Calculated properties

Within r2SCAN, tetragonal Al4AuAg3 (space group I4mm) (remark: doubtful: the cell and its end members may not have kept one structure) is found to have an energy of mixing ΔE_mix (reference states: AuAl and AgAl, both in space group P4/nmm) of 6.125 meV/atom.

Mg2Hg3Zn3Te8 (space group P3m1) was studied in PBEsol (remark: doubtful), where its c-axis component of the lattice thermal conductivity tensor at room temperature equals 0.955 W/(m K).

orthorhombic SnZrO4 (space group Cmmm) (pressure: 2 GPa) was studied in HSE06, where its calculated direct band gap equals 4.024 eV.

trigonal Zr2N (space group P-3m1) was studied in HSE06, where its average volume per atom equals 16.3 Å³ per atom.

tetragonal CuScMg (space group I4mm) was studied in HSE06, where its bulk elastic modulus equals 60 GPa.

rhombohedral PtCaF (space group R-3m) was studied in OFR2 (remark: doubtful: it includes the strain energy of another functional's geometry), where its E_form equals -2.17 eV per atom.

Within HSE06, rhombohedral ordered Mg0.25Cd0.75S0.5Se0.5 (space group R3m) (-1% biaxial strain parallel to (0001)) is found to have a length of lattice vector a of 3.860 Å, a lattice parameter c of 38.55 Å, a crystallographic density Dx of 5.845 g/cm³, an average nearest-neighbor distance of 2.724 Å, a shortest S–X distance (X in the first shell) of 2.645 Å and a longest S bond length in the first coordination shell of 2.746 Å.

Within PBEsol, CuSi (space group Immm) (at 5 GPa) is found to have a frequency of the lowest Γ-point optical mode (negative values denote imaginary frequencies) of 97.68 cm⁻¹.

Within PBEsol+U, tetragonal BeCaSi2N4 (space group I-4) is found to have an electron effective mass of 0.78 m_e.

Cd3Mg3S5Te (space group P3m1) was studied in r²SCAN+SOC, where its E_form equals -1.16 eV per atom.

chalcopyrite SnZnSb2 was studied in HSE06, where its average volume per atom equals 31.7 Å³ per atom.

Within OFR2, Sr3GaO (space group Pm-3m) is found to have a calculated VBM–CBM gap of 0.00 eV.

Within HSE06, tetragonal NbBa2O4 (space group I4/mmm) is found to have a frequency of the lowest Γ-point optical mode (negative values denote imaginary frequencies) of 85.89 cm⁻¹.

Within PET-OMat-S (machine-learned potential), tetragonal Ni2CuMo (space group I4/mmm) is found to have a second-order elastic constant C44 of 109.7 GPa, a Poisson's ratio νH in the Hill approximation of 0.364, a longitudinal wave velocity of the polycrystalline aggregate of 5.488 km/s, a transverse acoustic velocity vT in polycrystalline form of 2.539 km/s and a θD from the mean sound velocity of 370.4 K.

Within RS-DDH, orthorhombic ordered Cd0.4Zn0.6S0.4Se0.6 (space group Imm2) (+0.5% biaxial strain parallel to (001)) is found to have a calculated direct band gap of 2.105 eV.

monoclinic AuAgAs2O4 (space group Pm) was studied in LDA, where its electron effective mass equals 0.50 m_e.

Within GW (G0W0 from HSE06), tetragonal ordered In0.2Ga0.8P (space group I-4m2) is found to have a calculated direct band gap of 2.312 eV.

orthorhombic CaS3 (space group Aea2) (-1.5% biaxial strain parallel to (001)) was studied in PBEsol (remark: doubtful), where its average ε∞ equals 7.025 and its static refractive index n(0) averaged over directions equals 2.650.

HfSi7 (space group Fm-3m) was studied in rev-vdW-DF2, where its average volume per atom equals 15.4 Å³ per atom.

hexagonal NiHf6Ge2 (space group P-62m) (+1% axial strain along [0001] at fixed cross-section) was studied in r2SCAN, where its frequency of the lowest Γ-point optical mode (negative values denote imaginary frequencies) equals 96.50 cm⁻¹.

Within r2SCAN, hexagonal ZnCsSb (space group P-6m2) is found to have an average volume per atom of 36.5 Å³ per atom.

orthorhombic AlY2Si2 (space group Immm) (-1% biaxial strain parallel to (001)) was studied in LDA, where its N(E) within ~0.2 eV of EF equals 0.481 states/eV per atom, its strain-induced change in total energy equals 2.321 meV/atom and its average in-plane stress (σxx + σyy)/2 (tensile > 0) equals -1.982 GPa.

cubic Ir3CaB (space group Pm-3m) was studied in r²SCAN+rVV10 (remark: doubtful: it includes the strain energy of another functional's geometry), where its E_form equals -0.35 eV per atom.

Within GW (G0W0 from r²SCAN), rhombohedral NiCN2 (space group R-3m) (-3% biaxial strain parallel to (0001)) is found to have a calculated VBM–CBM gap of 2.64 eV.